TaCu in R-3m by EAM (force field) -> lowest zone-centre optic mode frequency (negative when imaginary) 73.13 1/cm
MnSe in P6_3/mmc by GGA-PBEsol (remark: not the ground state) -> cell length a 3.771 Å, unit-cell edge length c 5.703 Å, theoretical density 6.333 g/cm3, mean nearest-neighbour (NN) spacing 2.602 Å, minimum distance from Se to its nearest neighbors 2.602 Å, longest Se–neighbour distance in the first coordination sphere 2.602 Å; vs observed: a = 3.87, c = 6.3 Å (NiAs type, powder, 4.2 K, neutron diffraction); MnSe (cubic, Fm-3m): density 5.45 g/cm³ (298 K)
Ba2HfZrP4 in P4mm by WC -> calculated band-gap energy 0.0 eV
BAl3As4 in Amm2, ordered Imm2 structure by GGA-PBE (remark: doubtful: it includes the strain energy of another functional's geometry) -> heat of formation -0.2 eV atom⁻¹
Ta2MoHg in Fm-3m, at 8 GPa by r²SCAN (remark: without LO-TO splitting) -> highest optical phonon frequency at Γ 210 1/cm
InTe, 2D form, +0.5% in-plane uniaxial strain perpendicular to the shortest lattice vector by HSE06@PBE -> calculated minimum vertical band gap 1.930 eV
anatase TiO2, uniaxial strain ∥ [110]: +0.5% by GFN1-xTB (tight binding) -> calculated minimum vertical band gap 1.766 eV; vs observed: unstrained TiO2 (anatase, I41/amd): smallest direct gap 3.5 eV
CuFeMnO4 in Imma by PET-OMat-S (machine-learned potential) (remark: doubtful: it relaxed to a cell whose proportions differ from the given one's by over 8%) -> mean atomic volume 11 Å³ per atom